DFT results

GeSi$_2$N$_4$ in Pm | GGA-PBEsol | hole mass (harmonic mean over directions) 1.127 m_e